{"compound": "Au2Ag6Te3Se", "space_group": "R3, No. 146", "method": "r2SCAN+D4", "remark": "doubtful: it includes the strain energy of another functional's geometry", "energy relative to the composition-weighted average of Ag3AuSe2 and Ag3AuTe2 in their R32 forms [meV per atom]": 0.924}
{"compound": "Cu2LiCsBr4", "space_group": "I222, No. 23", "method": "DD-RSH-CAM", "remark": "doubtful: the differences between the cells may be largely numerical noise or rounding", "theoretical electronic band gap [eV]": 5.87}
{"compound": "Pd2AuMg", "space_group": "P4/mmm, No. 123", "method": "HSE06", "lowest zone-centre optic mode frequency (negative when imaginary) [cm⁻¹]": 99.28}
{"compound": "AlInCu2O4", "space_group": "P2/m, No. 10", "method": "PBEsol", "volume per atom [Å^3/atom]": 11.7}